First-principles data

formula, space group, case, theory, remark, result
ZnPtSr₂, Amm2, -, HSE06, -, transverse speed of sound in a polycrystal 1.700 km/s; elastic Debye temperature 182.8 K
Al3BSb3As, Amm2, -, mBJ, -, hole mass (harmonic mean over directions) 0.218 m_e
CsAsF₆, R3̄m, -, rVV10, -, computed smallest direct gap 5.089 eV
Ag₂SrSiSe₄, I4̄2m, -, GGA-PBEsol, -, density of states within about 0.2 eV of the Fermi level 0.012 states/eV per atom
MgBaAsBr, P4/nmm, "ε_biax = +2% in the (110) plane, all other strains zero", r²SCAN, without LO-TO splitting, highest zone-center phonon frequency 261 cm-1
WSO2, Cmmm, -, PET-MAD-S 1.6 (machine-learned potential), -, volume 18.2 Å³/atom
ordered Sr₂AuAs₀.₅P₀.₅, P2/m, fixed Ba₄Au₂AsP cell, r²SCAN, -, computed smallest direct gap 0.778 eV
VTlK₂Se₄, I4̄2m, -, PBEsol+DMFT, -, largest lasting moment of a d shell in the paramagnet 0.000 μB; largest instantaneous moment of a d shell 1.743 μB
GaIr₂Zr, P4/mmm, -, MACE-MPA-0 (machine-learned potential), -, bulk modulus 202 GPa
CuNiRhTa, I4̄m2, -, HSE06, -, formation energy -0.40 eV/atom
MgV2O6, C2/m, +1.6% biaxial strain in the (001) plane, r²SCAN, doubtful: this method may have relaxed the cell to another structure than the given one, longest distance from O to its first shell of neighbours 2.301 Å; strain normal to the (001) plane -1.406 %
ordered Sr₀.₅Ca₀.₅Te, R3̄m, -, PET-MAD-S 1.6+D3(BJ) (machine-learned potential), -, energy relative to the P4/mmm structure -13.58 meV/atom
ordered Ga₀.₅Al₀.₅BP₂, Amm2, (001)-plane biaxial strain: -3%, r²SCAN, -, computed smallest direct gap 1.035 eV
WHg₂MgN₄, I4̄2m, -, r²SCAN, -, density 9.209 g/cm³; mean distance to the nearest neighbour 2.015 Å; lattice constant a 4.860 Å; lattice constant c 10.16 Å; mean distance from the Hg site to its 4 nearest neighbours 2.305 Å
ordered In₀.₈Ga₀.₂N, Immm, -, r²SCAN+D3(BJ)-ATM, -, mean electron effective mass 0.10 m_e
Ru₃Mo, Pmmn, -, r²SCAN, -, density 11.85 g/cm³; mean distance to the nearest neighbour 2.673 Å; lattice constant a 4.324 Å; lattice constant b 5.465 Å; lattice constant c 4.734 Å; shortest distance from Ru to another atom 2.672 Å